DFT results

crystal, symmetry, theory, formation energy relative to the convex hull [meV per atom], cohesive energy E_c [eV per atom], D_calc [g/cm³], E_form (SOC) [eV per atom]
K4TlCl5, I4/m, r²SCAN+rVV10, 7, 3.33, 2.91, -2.048